At the r2SCAN with spin–orbit coupling level, Cd2P2Se6 in C2/m shows a bandgap (r2SCAN, SOC included) of 1.58 eV. Experiment gives Cd2P2Se6 (rhombohedral, R-3) a band gap of 2.28 eV.
At the r2SCAN with spin–orbit coupling level, Li2SnGeCl6 in R3 shows a bandgap (r2SCAN, SOC included) of 4.13 eV.
At the r2SCAN with spin–orbit coupling level, SrCo4In2Ge4 in I-42m shows a bandgap (r2SCAN, SOC included) of 0.27 eV.
According to r2SCAN with spin–orbit coupling, C30H32Cl2Cu2N6O2S2 in C2/m has a bandgap (r2SCAN, SOC included) of 1.37 eV.
According to r2SCAN with spin–orbit coupling, FrSeO2Cl in P21/m has a bandgap (r2SCAN, SOC included) of 2.37 eV.
At the r2SCAN with spin–orbit coupling level, BaLaIO6 in P312 shows a bandgap (r2SCAN, SOC included) of 2.80 eV.
At the r2SCAN with spin–orbit coupling level, Ca2LaPaS6 (calcium lanthanum protactinium sulfide) in R3 shows a bandgap (r2SCAN, SOC included) of 2.13 eV.
At the r2SCAN with spin–orbit coupling level, C5H9N9O2S in P-1 shows a bandgap (r2SCAN, SOC included) of 2.61 eV.
According to r2SCAN with spin–orbit coupling, C9H16BNS in Cc has a bandgap (r2SCAN, SOC included) of 3.53 eV.
According to r2SCAN with spin–orbit coupling, Ca2Si5N8 in Cc has a bandgap (r2SCAN, SOC included) of 3.80 eV. In the lab, it shows an optical gap of 4.44 eV (monoclinic).
According to r2SCAN with spin–orbit coupling, Zn2GeSiAs4 in I-4 has a bandgap (r2SCAN, SOC included) of 0.92 eV.
At the r2SCAN with spin–orbit coupling level, C12H26N6O8 in P-1 shows a bandgap (r2SCAN, SOC included) of 5.42 eV.
According to r2SCAN with spin–orbit coupling, Rb3BeF5 (rubidium beryllium fluoride) in I4/mcm has a bandgap (r2SCAN, SOC included) of 6.95 eV.
At the r2SCAN with spin–orbit coupling level, ordered Mg0.2Zn0.8O in P3m1 shows a bandgap (r2SCAN, SOC included) of 1.44 eV. When Mg0.2Zn0.8O (alloy, wurtzite, P63mc) is measured, the optical gap is 3.75 eV (film, 300 K, nominal composition, Mg fraction 0.1725 by EDX, Tauc plot of absorption).
According to r2SCAN with spin–orbit coupling, RbNa2CuS2 (rubidium sodium copper sulfide) in I4/mmm has a bandgap (r2SCAN, SOC included) of 2.37 eV.
According to r2SCAN with spin–orbit coupling, BaY2MgO5 (barium yttrium magnesium oxide) in Immm has a bandgap (r2SCAN, SOC included) of 3.48 eV.